DFT results

[PBE0-D3(BJ) on r²SCAN+rVV10 geometries] vitreous GeS2, one CO2 molecule, lowest-energy site in one cell, centered 1.25 Å from the nearest atom of the pristine glass, shortest contact O–S 3.12 Å (remark: not checked against measurements; a learned potential made the glass; a structure isn't fully relaxed): solution energy (from the free gas, negative if bound) = -0.29 eV
[optB86b-vdW on r²SCAN geometries] MoSi2 (I4/mmm), gallium-on-molybdenum substitution (remark: not checked against measurements; may not be converged with the cell's size): solution energy (against bulk Ga and bulk Mo) = 4.38 eV
[PBEsol on rescaled r²SCAN geometries] Al3Ni2 (P-3m1), bound Ar–vacancy pair, with the vacancy on the Al site,, the lowest of the inequivalent Al sites, Ar next to 5 Al and 2 Ni, host Ni displaced off the lattice sites, including the vacancy's formation, Ar taken from Ar gas, removed Al referred to the pure element (remark: not checked against measurements): solution energy (without zero-point energy) = 6.06 eV, solution energy (with zero-point energy from r2SCAN) = 6.09 eV
[DD-PBE0 on r²SCAN geometries] interstitial Ni in PSG, P/Si = 0.125, charge state +2, EF at midgap, averaged over the lowest-energy site of each cell (remark: not checked against measurements; the glass is a bond-switching model): solution energy (against a free Ni atom) = -2.20 eV
[r²SCAN] interstitial Co in amorphous Zr2Al2O7, charge state +2, EF at midgap, averaged over the lowest-energy site of each cell (remark: not checked against measurements; a learned potential made the glass): solution energy (against bulk Co) = 0.71 eV, solution energy (against a free Co atom) = -3.91 eV
[PBEsol on r²SCAN geometries] Al2Pt (Fm-3m), silicon-on-aluminum substitution (remark: not checked against measurements): solution energy (against bulk Si and bulk Al) = 0.28 eV
[r²SCAN] Al3Nb (I4/mmm), silver-on-aluminum substitution, most stable of the symmetry-inequivalent sites, chemical-potential limits from the pure elements or the onset of spontaneous vacancies, other compounds neglected (remark: not checked against measurements): solution energy (Nb-rich, Ag from bulk Ag) = 0.56 eV, solution energy (Al-rich, Ag from bulk Ag) = 1.21 eV
[r²SCAN] MoP (P-6m2), indium-on-phosphorus substitution (remark: not checked against measurements): solution energy (against bulk In and bulk P) = 3.57 eV
[RPBE on rescaled r²SCAN geometries] NbSi2 (P6_222), bound B–vacancy pair, with the vacancy on the Si site,, B with 7 Si and 5 Nb neighbors, incl. Si vacancy formation, μ_B from B2H6 with H2 as product, μ_Si from pure Si (remark: not checked against measurements): solution energy (without zero-point energy) = 1.74 eV, solution energy (with zero-point energy from r2SCAN) = 1.36 eV
[r²SCAN] AlRh (Pm-3m), bound I–vacancy pair, with the vacancy on the Al site,, I neighboring 8 Rh and 6 Al, vacancy creation included, reference states: I2(g) for added I, elemental aluminum for removed Al (remark: not checked against measurements): solution energy (without zero-point energy) = 7.17 eV, solution energy (with zero-point energy) = 7.19 eV
[optB86b-vdW on r²SCAN geometries] CoSi2 (Fm-3m), Be on Si's site, rich limits set by the pure elements or spontaneous vacancies, ignoring other compounds (remark: not checked against measurements): solution energy (Co-rich, Be from bulk Be) = 0.27 eV, solution energy (Si-rich, Be from bulk Be) = 0.94 eV
[r²SCAN+rVV10 on r²SCAN geometries] interstitial Zr in amorphous Si3N4, charge state +1, EF at midgap, averaged over the lowest-energy site of each cell (remark: not checked against measurements; a learned potential made the glass; the guest binds to a flaw of the glass in some cells; an electronic state is unsure): solution energy (against bulk Zr) = -0.09 eV, solution energy (against a free Zr atom) = -6.04 eV
[RPBE on r²SCAN geometries] ScAl3 (Pm-3m), potassium-on-scandium substitution, chemical potentials bounded by the elemental phases or spontaneous vacancy formation, competing compounds not considered (remark: not checked against measurements): solution energy (Al-rich, K from bulk K) = 2.29 eV, solution energy (Sc-rich, K from bulk K) = 4.04 eV
[RPBE on r²SCAN geometries] Nb4N3 (I4/mmm), Na on Nb's site, the lowest of the inequivalent sites (remark: not checked against measurements): solution energy (against bulk Na and bulk Nb) = 1.49 eV
[r²SCAN+rVV10 on r²SCAN geometries] an extra Ir atom in amorphous Y2O3, charge +3, Fermi level at mid-gap, mean over cells' lowest sites (remark: not checked against measurements; a learned potential made the glass; the glass settled further in some cells): solution energy (against bulk Ir) = 2.90 eV, solution energy (against a free Ir atom) = -4.68 eV
[PBEsol on r²SCAN geometries] interstitial Ga in amorphous Ta39Al14N47, inserted into the largest voids, then relaxed, average over sites (remark: not checked against measurements; a learned potential made the glass): solution energy (against bulk Ga) = 1.48 eV
[r²SCAN] IrO2 (P4_2/mnm), indium in an interstitial position (remark: not checked against measurements): solution energy (against bulk In) = 4.07 eV
[optB86b-vdW on r²SCAN geometries] WSi2 (I4/mmm), vanadium-on-tungsten substitution (remark: not checked against measurements; may not be converged with the cell's size): solution energy (against bulk V and bulk W) = -0.47 eV
[r²SCAN on r²SCAN+rVV10 geometries] amorphous ZnSnO3, one H2O molecule, at one cell's lowest site, centred 1.4 Å from the nearest atom of the undisturbed glass, closest contact H to O 1.35 Å (remark: not checked against measurements; a learned potential made the glass; bonds of the glass change; for the intact gas, which may also react with the glass; the energy may include a settling of the glass): solution energy (from the free gas, negative if bound) = -0.24 eV
[r²SCAN] W2C (P-31m), gold in an interstitial position (remark: not checked against measurements): solution energy (against bulk Au) = 6.03 eV
[r²SCAN] TaN (P-62m), platinum in an interstitial position (remark: not checked against measurements; may not be converged with the cell's size; it pushes an atom of N off its site): solution energy (against bulk Pt) = 7.78 eV
[PBEsol on r²SCAN geometries] AlRu (Pm-3m), potassium-on-aluminum substitution, chemical potentials bounded by the elemental phases or spontaneous vacancy formation, competing compounds not considered (remark: not checked against measurements): solution energy (Ru-rich, K from bulk K) = 6.51 eV, solution energy (Al-rich, K from bulk K) = 7.76 eV
[PBEsol on r²SCAN geometries] ZrB2 (P6/mmm), gold in an interstitial position (remark: not checked against measurements; may not be converged with the cell's size; it pushes an atom of B off its site): solution energy (against bulk Au) = 8.96 eV
[HSE06 on r²SCAN geometries] an extra Ru atom in amorphous SnO2, charge 0, mean over cells' lowest sites (remark: not checked against measurements; a learned potential made the glass; charge or spin leaves the guest in some cells; an electronic state is unsure): solution energy (against a free Ru atom) = -4.94 eV